HSEsol run on monoclinic AgAl (space group C2/m, #12), (1 0 0) slab, 12.2 Å thick (remark: doubtful: it includes the strain energy of another functional's geometry) finished: surface energy = 1.3 J/m²